Calculated properties

Q: What does r2SCAN shifted to the HSE06 gap give for MoBi2O6 (Cmce, no. 64)?
A: The refractive index at 589 nm for light polarized along a is 3.24, the b-axis refractive index at 589 nm is 2.88 and the nc(589 nm) is 2.94.

Q: What does r²SCAN give for Fe2Sr2OS2F2 (I4/mmm, no. 139)?
A: The mean Sr Bader volume is 16.6 Å³, the mean Fe Bader volume is 10.4 Å³, the mean O Bader volume is 12.1 Å³, the mean S Bader volume is 26.2 Å³ and the mean F Bader volume is 13.6 Å³.